Within PBEsol, LaLuY2O6 in Pm is found to have an average high-frequency dielectric constant of 4.651 and a long-wavelength refractive index n_∞ averaged over polarisation directions of 2.157.

trigonal Ga2BP3 in P3m1 was studied in PBEsol (remark: doubtful), where its average high-frequency dielectric constant equals 10.73 and its long-wavelength refractive index n_∞ averaged over polarisation directions equals 3.275.

Tl2MgSiS4 in I-42m was studied in PBEsol (remark: doubtful), where its average high-frequency dielectric constant equals 7.667 and its long-wavelength refractive index n_∞ averaged over polarisation directions equals 2.769.

Within PBEsol, orthorhombic MgSb2 in Pna21 (remark: doubtful) is found to have an average high-frequency dielectric constant of 10.81 and a long-wavelength refractive index n_∞ averaged over polarisation directions of 3.288.

Within PBEsol, monoclinic SrCaHf3O8 in Cm is found to have an average high-frequency dielectric constant of 3.870 and a long-wavelength refractive index n_∞ averaged over polarisation directions of 1.967.

Within HLE16, trigonal Fr2ZnCdI6 in P-3m1 (cell parameters taken from Fr2MgZnI6) is found to have an average high-frequency dielectric constant of 3.164, a long-wavelength refractive index n_∞ averaged over polarisation directions of 1.779 and an optical birefringence (extraordinary minus ordinary) of 0.071.

Na2LaBiSe2S2 in P2/m was studied in r2SCAN+D4, where its average high-frequency dielectric constant equals 6.341 and its long-wavelength refractive index n_∞ averaged over polarisation directions equals 2.518.

Within PBEsol, NaIrTe2 in P63/mmc (remark: doubtful) is found to have an average high-frequency dielectric constant of 16.25 and a long-wavelength refractive index n_∞ averaged over polarisation directions of 4.031.

Within r2SCAN, trigonal CsYHgBr6 in P312 (2 GPa) is found to have an average high-frequency dielectric constant of 3.442, a long-wavelength refractive index n_∞ averaged over polarisation directions of 1.855 and an optical birefringence (extraordinary minus ordinary) of -0.100.

TlAt in Fm-3m was studied in r2SCAN, where its average high-frequency dielectric constant equals 6.379, its long-wavelength refractive index n_∞ averaged over polarisation directions equals 2.526 and its optical birefringence (extraordinary minus ordinary) equals 0.000.

tetragonal Sr4SnTe5 in I4/mmm (+1.5% uniaxial strain parallel to [001]) was studied in PBEsol (remark: doubtful), where its average high-frequency dielectric constant equals 10.73 and its long-wavelength refractive index n_∞ averaged over polarisation directions equals 3.276.

Within PBEsol+U, cubic spinel zinc germanate is found to have an average high-frequency dielectric constant of 4.267, a long-wavelength refractive index n_∞ averaged over polarisation directions of 2.066 and an optical birefringence (extraordinary minus ordinary) of 0.000. As measured, Zn2GeO4 (hexagonal, R-3) has a refractive index of 1.802 (at 589 nm, along c).

hexagonal BaCdOPo in P63mc ((10-10) biaxial strain, ε = +2.25%) was studied in r2SCAN (remark: doubtful), where its average high-frequency dielectric constant equals 6.446 and its long-wavelength refractive index n_∞ averaged over polarisation directions equals 2.539.

Within PBEsol, cubic ordered Na0.75Li1.25Te in P-43m is found to have an average high-frequency dielectric constant of 4.754, a long-wavelength refractive index n_∞ averaged over polarisation directions of 2.180 and an optical birefringence (extraordinary minus ordinary) of 0.000.

Within r2SCAN+D4, Ca3BiBrCl2 in P4/mmm is found to have an average high-frequency dielectric constant of 4.452, a long-wavelength refractive index n_∞ averaged over polarisation directions of 2.110 and an optical birefringence (extraordinary minus ordinary) of -0.051.

monoclinic Sr2AgAuO4 in C2/m was studied in r2SCAN+D4 (remark: doubtful), where its average high-frequency dielectric constant equals 8.281 and its long-wavelength refractive index n_∞ averaged over polarisation directions equals 2.878.

Within PBEsol, rhombohedral Cs2K2BeBi2 in R-3m (remark: doubtful) is found to have an average high-frequency dielectric constant of 5.602, an isotropic average of the lattice thermal conductivity tensor at 300 K of 0.373 W/(m K), a phonon thermal conductivity perpendicular to the c-axis at 300 K of 0.371 W/(m K), a c-axis κ_lat at 300 K of 0.379 W/(m K), an average κ_L at 300 K (isotopically pure) of 0.373 W/(m K) and a long-wavelength refractive index n_∞ averaged over polarisation directions of 2.367.

monoclinic aluminum niobate in P2/c was studied in PBEsol, where its average high-frequency dielectric constant equals 5.051 and its long-wavelength refractive index n_∞ averaged over polarisation directions equals 2.247.

NaRb2TlCl6 in R-3 was studied in SG4, where its average high-frequency dielectric constant equals 2.989 and its long-wavelength refractive index n_∞ averaged over polarisation directions equals 1.729.

monoclinic BeZnCd2S2Se2 in Pm was studied in r2SCAN, where its average high-frequency dielectric constant equals 5.772 and its long-wavelength refractive index n_∞ averaged over polarisation directions equals 2.402.

Within PBEsol, monoclinic Hf2HgI2Br2 in C2/m (remark: doubtful) is found to have an average high-frequency dielectric constant of 10.13 and a long-wavelength refractive index n_∞ averaged over polarisation directions of 3.183.

monoclinic Zn2Sb2O7 in C2/m was studied in r2SCAN+D3(BJ)-ATM, where its average high-frequency dielectric constant equals 3.620 and its long-wavelength refractive index n_∞ averaged over polarisation directions equals 1.903.

Within PBEsol, tetragonal BaMgAsBr in P4/nmm ((110) biaxial strain, ε = -1%) (remark: doubtful) is found to have an average high-frequency dielectric constant of 7.356 and a long-wavelength refractive index n_∞ averaged over polarisation directions of 2.712.

tetragonal Li3H2At in I4/mmm was studied in EV93, where its average high-frequency dielectric constant equals 4.605, its long-wavelength refractive index n_∞ averaged over polarisation directions equals 2.146 and its optical birefringence (extraordinary minus ordinary) equals 0.001.